Calculated properties

Ti substituting for Si at the coincidence interface of Si-terminated CoSi2(111) with Ru(0001), one solute atom per 0.86 nm², matched at 7:13 surface cells, rotated by 5.2°, Ru strained by 2% and 2% by DFT (r2SCAN) (remark: not checked against measurements; an idealized interface, with no sites tried inside the Ru; the conductor would break within itself first) => surface segregation energy (bulk CoSi₂ substitutional site → Ru fracture face, negative if segregation is favored) 1.40 eV